Simulation summary

Calculations on the (11-20) facet of SrCu (R-3m, #166) (4.3 Å film) with r2SCAN yield an electron work function of 2.75 eV.
With M06-SX, we obtain for N_i⁰ in Mg2FeO4 (I41/amd, #141) (28-atom cell) a total spin moment per cell of 19 Bohr magnetons and a largest local magnetic moment (spin contribution) of 4.210 Bohr magnetons.